Calculated properties

| Crystal | Case | Functional | Remark | Result |
|---|---|---|---|---|
| antipolar orthorhombic (Pbca) HfO2 with Al on 6.25% of the cation sites and Nb on 6.25% of the cation sites | clamped to the polar phase's (001) plane at +2% biaxial strain, in its own lowest orientation, one quasi-random Hf28Al2Nb2O64 cell | r2SCAN+rVV10 | not checked against measurements | relative energy ΔE (vs. monoclinic film) 81.3 meV per formula unit |
| fluorinated monoclinic HfO2(-111) surface with 18.3 F atoms per nm² | one impact of a neutral 25 eV Cl atom, incident along the normal, aimed at a point 0.1 Å from the highest Hf atom, on a line that passes 0.54 Å from F 1.8 Å above the top and 0.10 Å from Hf at the top, slab at 0 K | r2SCAN molecular dynamics | not checked against measurements; one trajectory, not a mean | kinetic energy of the F ejected from the front 5.41 eV; exit angle of the F ejected from the front (from the normal) 34 degrees |
| wurtzite GaN | Vac_N–Ge_Ga pair, charge +1, spin 1/2, about C3v symmetry, nucleus: N with 1 Ge at 1.92 Å and 3 Ga at 1.97 Å, 1.92 Å from the atom with the most spin, mean of 3 alike | DD-PBE0 on HSE06 geometries | - | isotropic part of the nitrogen-14 hyperfine tensor 23.6 MHz; nitrogen-14 anisotropic hyperfine parameter (A∥ − a)/2 3.33 MHz; ¹⁴N quadrupole coupling constant e²qQ/h 0.94 MHz; Voronoi atomic spin population ρ 0.067 electrons |
| bare monoclinic ZrO2(-111) | N atom (bonded to 2 C and Si) of intact adsorbed SiH3(NiPr2), coverage 0.75 per nm² | PBEsol ΔSCF on r2SCAN+rVV10 geometries | its lab check passed, but had no case like this | binding energy Eb of the nitrogen 1s level with respect to the vacuum level of the surface without adsorbates (calibrated to one measured line) 403.09 eV |